At the PBE0-D3(BJ)//ωB97X-D3(BJ) level, the splitting of a free MnH(CO)2 molecule into neutral Mn(CO)2 and H fragments (remark: not checked against measurements; a ground state's spin is unsure) shows a bond dissociation energy at 0 K of 2.27 eV. According to PBE0-D3(BJ)//ωB97X-D3(BJ), the gas-phase dissociation In(NEtMe)3 → In(NEtMe)2 + NEtMe (remark: not checked against measurements) has a bond dissociation energy at 0 K of 2.14 eV. According to PBE0-D3(BJ)//ωB97X-D3(BJ), the gas-phase dissociation NF2Cl → NF2 + Cl (remark: not checked against measurements) has a bond dissociation energy at 0 K of 1.41 eV. According to B2GP-PLYP-D3(BJ)//ωB97X-D3(BJ), the gas-phase dissociation BOF → BF + O (remark: not checked against measurements) has a bond dissociation energy at 0 K of 7.46 eV.